Calculated properties

PBE0-D3(BJ) predicts that the gas-phase reaction CrF → Cr + F has a BDE_298 of 462.7 kJ mol⁻¹ and a reaction entropy change at 298 K, 1 bar of 94 J/(mol K).
r2SCAN+rVV10 predicts that interstitial H at the coincidence interface of Al3Sc(111) with two sheets of graphene (one solute atom per 0.87 nm², matched at 3:16 surface cells, rotated by 30°, graphene strained by 1.8% and 1.8%) (remark: the same calculation in r2SCAN missed its lab check; an idealized interface, with no sites tried inside the graphene) has a ΔW_sep per solute atom (Rice-Wang), solute on the Al₃Sc fracture surface, negative for embrittlement of 0.02 eV and a change in work of separation per unit area, solute on the Al₃Sc fracture surface of 0.00 J m⁻².
r2SCAN+rVV10 predicts that tetragonal (P42/nmc) ZrO2 (stress-free) (remark: this method missed its lab check) has a mean static relative permittivity at constant strain of 48.7, a smallest principal component of the clamped static dielectric tensor of 18.2, a middle eigenvalue of the static dielectric tensor at fixed strain of 63.4 and a largest principal static ε_r at constant strain of 64.4.
ωB97X-D3(BJ) predicts that gaseous Si(NH2)(OSiH3)3 has a total dipole moment of 1.16 D.